Simulation summary

crystal & symmetry & case & functional & remark & result \\
\hline
Ba$_{2}$SrBN$_{3}$ & P4/mmm & free holes & r²SCAN + spin-orbit coupling & The undoped crystal's own electrons and holes change the coefficient by 10 μV/K or more up to 10¹⁸ per cm³ at 900 K, and the second set's often at heavier doping and lower temperature too. Those values hang on the gap, and on giving electrons and holes the same relaxation time. r2SCAN usually makes a gap too narrow. HSE06 gives these bands a gap of 1.80 eV & maximum PF/τ at room temperature 43 ×10¹⁰ W/(m K² s); maximum PF/τ at 600 K 85 ×10¹⁰ W/(m K² s); maximum PF/τ at 900 K 110 ×10¹⁰ W/(m K² s) \\
BaCuO2 & Cmcm & - & r²SCAN and HSE06 & - & ν of the strongest IR band 366 cm-1; integrated IR intensity (strongest peak) 578 km/mol; infrared intensity sum 1801 km/mol; maximum polar LO phonon wavenumber 546 cm-1 \\
Ca$_{4}$N$_{2}$S & Cmcm & - & DFT-r2SCAN & without LO-TO splitting & maximum zone-center phonon frequency (no LO-TO splitting) 522 cm-1 \\
Ca$_{3}$SeO$_{6}$ & R-3 & - & DFT-r2SCAN & - & mean atomic volume 13.1 Å3/atom \\
Cs$_{2}$Cd(SeO$_{3}$)$_{2}$ & R-3m & - & DFT-HSE06 & - & high-frequency relative permittivity 3.05; refraction index 1.75; double refraction 0.128; reflectance in the transparent region below the gap 0.074; high-frequency polarizability α$_{∞}$ 20.0 Å³ per formula unit \\
Sr$_{3}$CaSn$_{4}$O$_{12}$ & Pm & at 600 K & DFT-r2SCAN & - & frequency below which phonons contribute 50% of κ$_{L}$ 65 cm-1; frequency below which phonons contribute 90% of κ$_{L}$ 372 cm-1 \\
HgCdS$_{2}$ & P-4m2 & free holes & HSE06 + spin-orbit coupling & - & Seebeck coefficient at 600 K and a carrier concentration of 1e+18 cm⁻³ 670 uV/K; Seebeck coefficient at 600 K and a carrier concentration of 1e+19 cm⁻³ 472 uV/K; Seebeck coefficient at 600 K and a carrier concentration of 1e+20 cm⁻³ 278 uV/K; Seebeck coefficient at 600 K and a carrier concentration of 1e+21 cm⁻³ 109 uV/K \\
Ba$_{2}$NiPtO$_{6}$ & P-3m1 & - & r²SCAN+U + spin-orbit coupling & The undoped crystal's own electrons and holes change the coefficient by 10 μV/K or more up to 10¹⁹ per cm³ at 900 K, and the second set's often at heavier doping and lower temperature too. Those values, of which some even have their sign reversed, hang on the gap, and on giving electrons and holes the same relaxation time. HSE06 gives these bands a gap of 2.47 eV; The holes are so heavy that they may hop rather than move in bands, which the calculation assumes & intrinsic S$_{aa}$(600 K) -809 uV/K; intrinsic S$_{aa}$(900 K) -565 uV/K; S$_{c}$ (undoped, 600 K) -834 uV/K; S$_{c}$ (undoped, 900 K) -619 uV/K \\
CaGa4O7 & C2/c & - & DFT-r2SCAN & - & root mean square displacement (RMSD) of O along the crystallographic a axis at 298 K 0.107 angstrom; b-axis RMS displacement of O at 298 K 0.096 angstrom; rms displacement of O along c at 298 K 0.093 angstrom \\
CuPSe & Pnma & electrons & r²SCAN + spin-orbit coupling & The undoped crystal's own electrons and holes change the coefficient by 10 μV/K or more up to 10²¹ per cm³ at 300 K, up to 10²¹ at 600 K and up to 10²¹ at 900 K, and the second set's often at heavier doping and lower temperature too. Those values hang on the overlap, and on giving electrons and holes the same relaxation time. r2SCAN can close a real gap & Seebeck coefficient at room temperature and a carrier concentration of 1e+18 cm⁻³ -20 uV/K; Seebeck coefficient at room temperature and a carrier concentration of 1e+19 cm⁻³ -20 uV/K; Seebeck coefficient at room temperature and a carrier concentration of 1e+20 cm⁻³ -22 uV/K; Seebeck coefficient at room temperature and a carrier concentration of 1e+21 cm⁻³ -23 uV/K \\
TaW$_{7}$ & P4/mmm & - & DFT-r2SCAN & - & a-axis resistivity at room temperature 5.4 uOhm cm; c-axis resistivity at room temperature 5.5 uOhm cm \\
Cd$_{2}$TeS & I-42d & - & r²SCAN and r²SCAN+rVV10 & - & high-frequency relative permittivity 6.61; lattice contribution to the static dielectric constant 3.51; refraction index 2.57; double refraction 0.019; reflectance in the transparent region below the gap 0.193; high-frequency polarizability α$_{∞}$ 18.3 Å³ per formula unit \\
CdSnSbAs & I2$_{1}$2$_{1}$2$_{1}$ & - & r²SCAN + spin-orbit coupling & The undoped crystal's own electrons and holes change the coefficient by 10 μV/K or more up to 10¹⁹ per cm³ at 300 K, up to 10¹⁹ at 600 K and up to 10²⁰ at 900 K, and the second set's often at heavier doping and lower temperature too. Those values, of which some even have their sign reversed, hang on the gap, and on giving electrons and holes the same relaxation time. r2SCAN usually makes a gap too narrow. HSE06 gives these bands a gap of 0.01 eV & S$_{c}$ (undoped, 300 K) -65 uV/K; S$_{c}$ (undoped, 600 K) -72 uV/K; S$_{c}$ (undoped, 900 K) -78 uV/K \\
AgCd$_{2}$AlTe$_{4}$ & I-42m & n-type carriers & r²SCAN + spin-orbit coupling & - & Seebeck coefficient at 900 K and a carrier concentration of 1e+18 cm⁻³ -375 uV/K; Seebeck coefficient at 900 K and a carrier concentration of 1e+19 cm⁻³ -191 uV/K; Seebeck coefficient at 900 K and a carrier concentration of 1e+20 cm⁻³ -84 uV/K \\
Ca2ZnFeSi4O12 & C2 & - & r²SCAN+U and HSE06 & - & static ε$_{r}$ 9.2 \\
LaPt$_{2}$Zn$_{2}$ & I4/mmm & - & PBEsol + spin-orbit coupling & - & critical temperature for superconductivity with Coulomb parameter μ* = 0.10 0.71 K; critical temperature for superconductivity with Coulomb parameter μ* = 0.16 0.20 K \\
GdCuO$_{2}$ & R-3m & at 300 K & DFT-r2SCAN & - & phonon frequency below which 50% of the heat is carried for a grain size of 100 nm 60 cm-1; phonon frequency below which 90% of the heat is carried for a grain size of 100 nm 157 cm-1 \\
Cu2MgSiSe2S2 & Fmm2 & - & DFT-r2SCAN & - & copper phonon band centre 116 cm-1; magnesium phonon band centre 238 cm-1; silicon phonon band centre 367 cm-1; selenium phonon band centre 160 cm-1; sulfur phonon band centre 272 cm-1 \\
BiMgIrO$_{6}$ & P-31c & at 600 K & DFT-r2SCAN & - & third- to second-order force ratio F$_{3}$/F$_{2}$ in percent at classical thermal displacements 20; percent 4-phonon contribution to τ⁻¹ of heat-carrying phonons 13; coherence contribution to lattice thermal conductivity in percent 15 \\
AgScTe$_{2}$ & P-42$_{1}$m & at 300 K & r²SCAN+rVV10 & - & third- to second-order force ratio F$_{3}$/F$_{2}$ in percent at classical thermal displacements 23; percent 4-phonon contribution to τ⁻¹ of heat-carrying phonons 13; coherence contribution to lattice thermal conductivity in percent 11 \\
ZnMnWO$_{6}$ & P4$_{2}$nm & at 600 K & r²SCAN+U & - & third- to second-order force ratio F$_{3}$/F$_{2}$ in percent at classical thermal displacements 20; percent 4-phonon contribution to τ⁻¹ of heat-carrying phonons 13; coherence contribution to lattice thermal conductivity in percent 22 \\
Rb$_{2}$LiFeF$_{6}$ & Fm-3m & - & r²SCAN+U & without LO-TO splitting & maximum zone-center phonon frequency (no LO-TO splitting) 500 cm-1 \\
rutile MgF2 & P42/mnm & holes & r²SCAN + spin-orbit coupling & - & Seebeck coefficient at 900 K and a carrier concentration of 1e+18 cm⁻³ 812 uV/K; Seebeck coefficient at 900 K and a carrier concentration of 1e+19 cm⁻³ 614 uV/K; Seebeck coefficient at 900 K and a carrier concentration of 1e+20 cm⁻³ 417 uV/K; Seebeck coefficient at 900 K and a carrier concentration of 1e+21 cm⁻³ 232 uV/K \\
PtSnO$_{4}$ & I4$_{1}$md & free holes & HSE06 + spin-orbit coupling & - & Seebeck coefficient at 600 K and a carrier concentration of 1e+18 cm⁻³ 792 uV/K; Seebeck coefficient at 600 K and a carrier concentration of 1e+19 cm⁻³ 594 uV/K; Seebeck coefficient at 600 K and a carrier concentration of 1e+20 cm⁻³ 396 uV/K; Seebeck coefficient at 600 K and a carrier concentration of 1e+21 cm⁻³ 200 uV/K \\
α-MnF$_{4}$ & - & - & r²SCAN+U and HSE06 & - & high-frequency relative permittivity 2.71; lattice contribution to the static dielectric constant 2.50; refraction index 1.65; double refraction 0.094; reflectance in the transparent region below the gap 0.059; high-frequency polarizability α$_{∞}$ 5.21 Å³ per formula unit \\
Rb2PrCl5 & Pnma & - & r²SCAN+rVV10 & - & largest phonon frequency in the Brillouin zone 257 cm-1; zone-center wavenumber ν$_{LO}$ of the highest longitudinal mode 257 cm-1; centroid of the phonon DOS 129 cm-1; Debye temp. (from avg. phonon frequency) 247 K; widest gap in the phonon density of states 0 cm-1; E$_{ZPE}$ 23.9 meV per atom \\
MgCd$_{7}$O$_{8}$ & P3m1 & n-type carriers & HSE06 + spin-orbit coupling & - & Seebeck coefficient at 900 K and a carrier concentration of 1e+18 cm⁻³ -441 uV/K; Seebeck coefficient at 900 K and a carrier concentration of 1e+19 cm⁻³ -249 uV/K; Seebeck coefficient at 900 K and a carrier concentration of 1e+20 cm⁻³ -95 uV/K \\
NbO & Pm-3m & - & DFT-r2SCAN & - & niobium phonon band centre 193 cm-1; oxygen phonon band centre 453 cm-1 \\
AgZnInTe3 & Cm & - & r²SCAN + spin-orbit coupling & The undoped crystal's own electrons and holes change the coefficient by 10 μV/K or more up to 10¹⁸ per cm³ at 600 K and up to 10¹⁹ at 900 K, and the second set's often at heavier doping and lower temperature too. Those values hang on the gap, and on giving electrons and holes the same relaxation time. r2SCAN usually makes a gap too narrow. HSE06 gives these bands a gap of 0.87 eV & intrinsic electrical conductivity divided by the relaxation time at room temperature 7.6e-05 ×10¹⁸ per Ω m s; intrinsic electrical conductivity divided by the relaxation time at 600 K 0.025 ×10¹⁸ per Ω m s; intrinsic electrical conductivity divided by the relaxation time at 900 K 0.22 ×10¹⁸ per Ω m s \\
Ba$_{6}$IrP$_{2}$Br$_{3}$ & C2/m & - & r²SCAN+rVV10 & - & square root of the per-axis mean-square displacement (MSD) of Ba at 298 K 0.113 angstrom; square root of the per-axis mean-square displacement (MSD) of Ir at 298 K 0.125 angstrom; square root of the per-axis mean-square displacement (MSD) of P at 298 K 0.113 angstrom; square root of the per-axis mean-square displacement (MSD) of Br at 298 K 0.140 angstrom \\
Sr$_{3}$Fe$_{3}$N$_{5}$ & P-1 & - & r²SCAN and HSE06 & - & static ε$_{r}$ 18.2 \\
CaBiGaB$_{2}$O$_{7}$ & Cmm2 & - & DFT-r2SCAN & signs depend on the cell's orientation & piezoelectric stress coefficient e$_{15}$ -0.88 C/m²; piezoelectric stress coefficient e$_{24}$ 0.07 C/m²; piezoelectric stress coefficient e$_{31}$ 0.30 C/m²; piezoelectric stress coefficient e$_{32}$ -0.20 C/m²; piezoelectric stress coefficient e$_{33}$ -0.13 C/m² \\